DFT results

TaNb2Mn3 (space group P4/mmm)
functional: AM05
average DOS within approximately ±0.2 eV of the Fermi level: 0.344 states/eV per atom